{"formula": "beta-CuNa2P2O7 (001) surface", "case": "terminated by half a plane of CuO2, with O beneath", "xc": "r2SCAN meta-GGA", "ESS − EV (filled surface states) [eV]": 0.30, "E_CBM − ESS (lowest unoccupied surface state) [eV]": 0.69, "direction-averaged surface stress (tensile positive) [N/m]": 0.5}
{"formula": "AlCuTeO6 (110) surface", "sg": "P42nm", "case": "terminated by 3 O, with Cu2Al2Te2O6 beneath", "xc": "r2SCAN meta-GGA", "ESS − EV (filled surface states) [eV]": 0.24, "E_CBM − ESS (lowest unoccupied surface state) [eV]": 0.35, "direction-averaged surface stress (tensile positive) [N/m]": 1.9}
{"formula": "C16H10AgClN2O4", "sg": "Pc", "case": "(010) surface, ending in O over 2 H (out of C2H2N2), 2 C (out of C2H), ClO (out of C2H2ClO), C2H2O2, C2H2 (out of C2H2ClO), H (out of C2H), H, AgC2, 2 C, C2N2 (out of C2H2N2) and CH2", "xc": "r²SCAN+rVV10", "ESS − EV (filled surface states) [eV]": 0.35, "direction-averaged surface stress (tensile positive) [N/m]": 0.1}
{"formula": "C5H4N2O5Pb (10-1) surface", "sg": "P21/c", "case": "terminated by H (out of CHN), with half a plane of Pb2H2O2, CN (out of CHN) and H2O2 beneath", "xc": "r²SCAN+rVV10", "ESS − EV (filled surface states) [eV]": 0.24, "direction-averaged surface stress (tensile positive) [N/m]": 0.2}
{"formula": "VCdNaO4 (110) surface", "sg": "Cmcm", "case": "O-terminated, with V, Na and 2 O beneath", "xc": "r2SCAN meta-GGA", "ESS − EV (filled surface states) [eV]": 0.36, "E_CBM − ESS (lowest unoccupied surface state) [eV]": 0.21, "direction-averaged surface stress (tensile positive) [N/m]": 1.0}
{"formula": "spinel Ga2ZnO4 (100) surface", "case": "terminated by half a plane of Zn, with 2 O beneath", "xc": "r2SCAN meta-GGA", "ESS − EV (filled surface states) [eV]": 0.49, "direction-averaged surface stress (tensile positive) [N/m]": 0.7}
{"formula": "B2SeS2 (100) surface", "sg": "I41md", "case": "terminated by B (out of BS), with S (out of BS) and B2Se2S2 beneath", "xc": "r2SCAN meta-GGA", "ESS − EV (filled surface states) [eV]": 0.71, "E_CBM − ESS (lowest unoccupied surface state) [eV]": 0.70, "direction-averaged surface stress (tensile positive) [N/m]": -2.0}
{"formula": "Dy2O2(CN2)", "sg": "P-3m1", "case": "(01-11) surface, ending in O over N", "xc": "r2SCAN meta-GGA", "remark": "4f levels left out", "ESS − EV (filled surface states) [eV]": 0.27, "direction-averaged surface stress (tensile positive) [N/m]": 1.4}
{"formula": "AuNaO2 (100) surface", "sg": "Cmcm", "case": "AuNaO2-terminated, with AuNaO2 beneath", "xc": "r2SCAN meta-GGA", "ESS − EV (filled surface states) [eV]": 0.53, "direction-averaged surface stress (tensile positive) [N/m]": -0.4}
{"formula": "NbFeF6 (01-1) surface", "sg": "P-1", "case": "F-terminated, with 2 F beneath", "xc": "r²SCAN+U", "ESS − EV (filled surface states) [eV]": 0.19, "direction-averaged surface stress (tensile positive) [N/m]": 0.0}
{"formula": "MgBaF4 (001) surface", "sg": "Cmcm", "case": "terminated by half a plane of F, with BaMgF beneath", "xc": "r2SCAN meta-GGA", "ESS − EV (filled surface states) [eV]": 0.61, "E_CBM − ESS (lowest unoccupied surface state) [eV]": 0.74, "direction-averaged surface stress (tensile positive) [N/m]": 1.2}
{"formula": "PbBaSi2O6 (130) surface", "sg": "Cmcm", "case": "terminated by 2 O (out of Si2O2), with O, 2 Si (out of Si2O2) and Pb beneath", "xc": "r2SCAN meta-GGA", "ESS − EV (filled surface states) [eV]": 0.13, "direction-averaged surface stress (tensile positive) [N/m]": -0.4}
{"formula": "SrRu2O6", "sg": "P-31m", "case": "(0001) surface, ending in half a plane of Sr over 3 O", "xc": "r2SCAN meta-GGA", "ESS − EV (filled surface states) [eV]": 0.15, "direction-averaged surface stress (tensile positive) [N/m]": -1.0}
{"formula": "orthorhombic Sb2Se3", "sg": "Pnma", "case": "(101) surface, ending in Se over Se", "xc": "r²SCAN+rVV10", "ESS − EV (filled surface states) [eV]": 0.12, "direction-averaged surface stress (tensile positive) [N/m]": 0.2}
{"formula": "W2SrO6 (021) surface", "sg": "C2/m", "case": "O-terminated, with O and W beneath", "xc": "r²SCAN+U", "ESS − EV (filled surface states) [eV]": 0.22, "direction-averaged surface stress (tensile positive) [N/m]": -0.4}
{"formula": "MgGaO(BO3)", "sg": "Pnma", "case": "(001) surface, ending in half a plane of O over Ga", "xc": "r2SCAN meta-GGA", "ESS − EV (filled surface states) [eV]": 0.15, "direction-averaged surface stress (tensile positive) [N/m]": 0.8}
{"formula": "Cs2NiN4O12 (01-1) surface", "sg": "P-1", "case": "O-terminated, with O and 2 Cs beneath", "xc": "r²SCAN+U", "ESS − EV (filled surface states) [eV]": 0.11, "direction-averaged surface stress (tensile positive) [N/m]": 0.1}
{"formula": "VSrHTeO6 (10-1) surface", "sg": "P21/c", "case": "O-terminated, with O (out of VO), Sr (out of SrO), O (out of SrO), Te, V (out of VO), HO and O beneath", "xc": "r2SCAN meta-GGA", "ESS − EV (filled surface states) [eV]": 0.20, "direction-averaged surface stress (tensile positive) [N/m]": 0.1}
{"formula": "tilasite (CaMgAsO4F)", "case": "(100)-oriented surface, O-terminated, with O and CaMgAsF beneath", "xc": "r2SCAN meta-GGA", "ESS − EV (filled surface states) [eV]": 0.54, "direction-averaged surface stress (tensile positive) [N/m]": 1.5}
{"formula": "Cs3AsSe4", "sg": "Pnma", "case": "(001) surface, ending in Cs over Se, 2 Se, As and 2 Cs", "xc": "r²SCAN+rVV10", "ESS − EV (filled surface states) [eV]": 0.54, "direction-averaged surface stress (tensile positive) [N/m]": 0.3}
{"formula": "orthorhombic SnSrO3 (001) surface", "sg": "Pnma", "case": "terminated by 2 O, with O beneath", "xc": "r2SCAN meta-GGA", "ESS − EV (filled surface states) [eV]": 0.35, "E_CBM − ESS (lowest unoccupied surface state) [eV]": 0.30, "direction-averaged surface stress (tensile positive) [N/m]": 1.3}
{"formula": "Nb2Cu3O8 (112) surface", "sg": "P-1", "case": "O-terminated, with O beneath", "xc": "r2SCAN meta-GGA", "ESS − EV (filled surface states) [eV]": 0.13, "E_CBM − ESS (lowest unoccupied surface state) [eV]": 0.27, "direction-averaged surface stress (tensile positive) [N/m]": 0.2}
{"formula": "AgLaSrSeS2 (010) surface", "sg": "Cmcm", "case": "Sr-terminated, with 2 S beneath", "xc": "r²SCAN+rVV10", "ESS − EV (filled surface states) [eV]": 0.54, "E_CBM − ESS (lowest unoccupied surface state) [eV]": 0.19, "direction-averaged surface stress (tensile positive) [N/m]": -0.5}
{"formula": "Ba2ZnS3", "sg": "Pnma", "case": "(101) surface, ending in half a plane of Zn over 2 S", "xc": "r²SCAN+rVV10", "ESS − EV (filled surface states) [eV]": 0.34, "direction-averaged surface stress (tensile positive) [N/m]": 0.7}
{"formula": "VSe", "sg": "P63/mmc", "case": "(10-12) surface, ending in Se over 2 V", "xc": "r2SCAN meta-GGA", "ESS − EV (filled surface states) [eV]": 0.14, "E_CBM − ESS (lowest unoccupied surface state) [eV]": 0.45, "direction-averaged surface stress (tensile positive) [N/m]": 1.3}
{"formula": "RbO3 (10-1) surface", "sg": "P21/c", "case": "O-terminated, with Rb beneath", "xc": "r2SCAN meta-GGA", "ESS − EV (filled surface states) [eV]": 0.13, "direction-averaged surface stress (tensile positive) [N/m]": 0.1}
{"formula": "Al2Se3O12 (10-14) surface", "sg": "R-3", "case": "O-terminated, with O and AlO beneath", "xc": "r2SCAN meta-GGA", "ESS − EV (filled surface states) [eV]": 0.23, "E_CBM − ESS (lowest unoccupied surface state) [eV]": 0.15, "direction-averaged surface stress (tensile positive) [N/m]": 0.9}
{"formula": "VTa9O25 (100) surface", "sg": "I-4", "case": "terminated by half a plane of O, with TaO2 beneath", "xc": "r2SCAN meta-GGA", "ESS − EV (filled surface states) [eV]": 0.36, "direction-averaged surface stress (tensile positive) [N/m]": 2.7}
{"formula": "elpasolite BiNaCs2F6 (110) surface", "case": "terminated by half a plane of F, with Cs2NaBiF2 beneath", "xc": "r2SCAN meta-GGA", "ESS − EV (filled surface states) [eV]": 0.39, "E_CBM − ESS (lowest unoccupied surface state) [eV]": 0.16, "direction-averaged surface stress (tensile positive) [N/m]": -0.1}
{"formula": "CaZrSi2O7", "sg": "C2", "case": "(001) surface, ending in half a plane of O over Si", "xc": "r2SCAN meta-GGA", "ESS − EV (filled surface states) [eV]": 3.20, "direction-averaged surface stress (tensile positive) [N/m]": -1.1}
{"formula": "BaTiSi3O9", "sg": "P-6c2", "case": "(0001) surface, ending in half a plane of BaTi over 3 O", "xc": "r2SCAN meta-GGA", "ESS − EV (filled surface states) [eV]": 0.64, "E_CBM − ESS (lowest unoccupied surface state) [eV]": 2.46, "direction-averaged surface stress (tensile positive) [N/m]": -2.6}
{"formula": "W2ErKO8 (021) surface", "sg": "C2/c", "case": "terminated by O (out of 3 O), with O, K, 2 O (out of 3 O) and W2O beneath", "xc": "r2SCAN meta-GGA", "remark": "4f levels left out", "ESS − EV (filled surface states) [eV]": 0.73, "direction-averaged surface stress (tensile positive) [N/m]": 0.6}